According to PET-OMAD-S (machine-learned potential), Ag4TiGeS6 [P1] has a ΔEf of -0.44 eV per atom.

At the hybrid DFT (HSE06) level, the chromium germanide CrGe₂ [P6₂22] shows a ΔEf of 0.45 eV per atom.

According to hybrid DFT (HSE06), Ga3AlBSb5 [R3m] (remark: doubtful: it includes the strain energy of another functional's geometry) has a ΔEf of -0.03 eV per atom.

At the hybrid DFT (HSE06) level, Ge₃C₅ [P1] shows a ΔEf of 0.82 eV per atom.